Pd2Si2Yb (space group I4/mmm) was studied in DFT (r2SCAN), where its heat of formation equals -0.89 eV per atom.
Within SevenNet-l3i5 (machine-learned potential), Ti3Pt2PdIn2Al (space group Amm2) is found to have a heat of formation of -0.70 eV per atom.
Cu2LaPt3 (space group P6/mmm) was studied in DFT-LDA (remark: doubtful: it includes the strain energy of another functional's geometry), where its heat of formation equals -0.64 eV per atom.
Se5Ti4 (space group I4/m) was studied in TM, where its heat of formation equals -1.13 eV per atom.
O12WY6 (space group R-3) was studied in BEEF-vdW, where its heat of formation equals -3.43 eV per atom. Measurements on it find a formation enthalpy of -6694 kJ/mol, or -3.6515 eV/atom.
InIrNb (space group P-62m) was studied in DFT (PBEsol), where its heat of formation equals -0.29 eV per atom.
Within vdW-DF3-opt1, Hf5In3Mg3Zr (space group P-1) (remark: doubtful: it includes the strain energy of another functional's geometry) is found to have a heat of formation of -0.10 eV per atom.
Within PBEsol+D3(BJ), K2Mg3SnP4 (space group C222) (remark: doubtful: it includes the strain energy of another functional's geometry) is found to have a heat of formation of -0.50 eV per atom.
CaLa2RhSr (space group P4/mmm) was studied in vdW-DF-cx (remark: doubtful: it includes the strain energy of another functional's geometry), where its heat of formation equals -0.22 eV per atom.
CaLa2Mg (space group Pmm2) was studied in DFT (r2SCAN), where its heat of formation equals 0.01 eV per atom.
AlIn3P2Sb2 (space group Pm) was studied in hybrid DFT (HSE06), where its heat of formation equals -0.29 eV per atom.
Within hybrid DFT (HSE06), BaGa2Ge2Sr (space group P4mm) is found to have a heat of formation of -0.39 eV per atom.